Aurivillius-phase SrBi2Ta2O9 (Cmc2_1, No. 36), point defect W_Sr by r²SCAN (remark: the spin is unsure) => local moment on the W atom (charge +2, in its PAW sphere) 1.68 μB, local moment on the W atom (charge +1, in its PAW sphere) 0.87 μB